First-principles data

PBEsol ΔSCF on r2SCAN+rVV10 geometries predicts that a surface Sn atom (bonded to 5 O, and to F of the adsorbate; 1.5 Å below the adsorbate-free surface's top heavy atom) beside reacted MoF6 (split into F5Mo (on O and Sn) and F (on Sn)) on bare (110) surface of rutile SnO$_2$ (0.78 nm⁻² coverage) (remark: its lab check passed, but had no case like this; its calibration, in a metal, may not carry over; other products may be lower; less sure, as electrons probably drifted into a level that the hole pulls down) has a core-level Sn 3d5/2 binding energy (from the vacuum level of the adsorbate-free surface, calibrated to one measured line) of 493.22 eV.